DFT results

[r2SCAN+U] neodymium orthoferrite perovskite: density = 6.90 g/cm³, energy above competing phases = -37 meV/atom; vs experimental value: density 7.01 g/cm³ (orthorhombic)
[r2SCAN+DMFT at 600 K, paramagnetic] MoN9 (I4/m), double counting: following, bands: r2scan, kelvin: 600: paramagnet's gap by DMFT = 0.0 eV, paramagnet's largest lasting local moment along one axis by DMFT = 0.10 μB, largest instantaneous local moment along one axis by DMFT = 1.50 μB
[r2SCAN+rVV10] Lu2SnO4 (C2/c): density = 8.74 g/cm³, energy above competing phases = 38 meV/atom, cohesive energy = 6.62 eV/atom
[DFT (PBEsol)] YCo2Cu2Al (Cmmm): bulk modulus = 139 GPa
[HSE06+D3] Fe2PdS4 (P2_1/c): largest atomic moment = 3.26 μB, magnetisation = 0.00 T, lead of parallel spins over the best other order = -213 meV per magnetic atom
[r2SCAN meta-GGA] (112)-oriented Pd2Pt2In surface (C2/c): surface energy = 1.41 J/m²
[r2SCAN+rVV10] PdGaS3 (Imm2): magnetic moment = 0.00 μB per atom
[r2SCAN+rVV10] Mg5P2Te2 (P-4m2): density = 3.03 g/cm³, energy above competing phases = 67 meV/atom, cohesive energy = 3.19 eV/atom
[r2SCAN meta-GGA] Ca2Fe2TaN5 (Pnma): formation energy = -0.90 eV per atom
[r2SCAN meta-GGA] Sr3SnO4 (R3m): density = 5.36 g/cm³, cohesive energy = 5.09 eV/atom
[r2SCAN+U] PtVO2 (Pm): density = 9.63 g/cm³, energy above competing phases = 96 meV/atom, states at Fermi level = 0.41 per eV per atom
[r2SCAN meta-GGA] PrZn3WN5 (P2_1) (remark: 4f levels left out): calculated band gap = 2.49 eV
[r2SCAN meta-GGA] MoFe (R-3m): largest atomic moment = 2.71 μB, magnetisation = 0.00 T, size of the spin polarisation at Fermi level = 0.00 %, lead of parallel spins over the best other order = -37 meV per magnetic atom
[r2SCAN meta-GGA] LiNiH3 (Pm-3m): Bader charge of H = -0.38 e
[HSE06 hybrid DFT] LuMoO4F (P2_1/c): calculated least direct gap = 5.53 eV, density = 6.19 g/cm³, energy above competing phases = 35 meV/atom
[r2SCAN+rVV10] NaHgAs (P21/m): shear modulus = 10 GPa, Young's modulus = 25 GPa